Calculated properties

RPBE gives diffusion of the Ti vacancy along the (101) twin boundary in C54 TiSi2 (a shortest, c longest) (remark: not checked against measurements) a segregation energy from the same defect in bulk TiSi2 (negative if bound) of -0.55 eV.
rev-vdW-DF2 gives diffusion of the Si self-interstitial along the coincidence interface of C54 TiSi2(001) with two sheets of graphene (matched at 1:4 surface cells, rotated by 0.1°, graphene strained by -2.8% and -3.4%, with a the shortest axis and c the longest) (remark: the same calculation in r2SCAN missed its lab check; an idealized interface) a segregation energy from the same defect in bulk TiSi2 (negative if bound) of -1.66 eV.
GGA-PBEsol gives diffusion of the Si self-interstitial along the coherent interface of C54 TiSi2(001) with O-terminated α-quartz SiO2(0001) (0.1° twist, 1:1 matching of 2D unit cells, -2.9% and -3.4% strain on the SiO2 side, axes a, b, c in order of increasing length) (remark: the same calculation in r2SCAN missed its lab check; an idealized interface; metastable, as the host can rebuild around the defect) a segregation energy from the same defect in bulk TiSi2 (negative if bound) of -1.63 eV.